First-principles data

At the BEEF-vdW on rescaled rev-vdW-DF2 geometries level, F_Al in NiAl(100) (Al termination, depth 2.9 Å) (F shifts off the site during geometry optimization) (remark: the same calculation in rev-vdW-DF2 missed its lab check on pure metals) shows a segregation energy relative to the equivalent site 5.7 Å below the surface (negative if this site is favored) of -0.97 eV. At the r²SCAN level, Cu on Hf's site at the I2 stacking fault on (0001) in Hf (P63/mmc) (remark: not checked against measurements) shows a segregation energy at the site closest to the fault plane (negative = bound) of -0.136 eV and a segregation energy at the lowest-energy site near the fault (negative = bound) of -0.172 eV.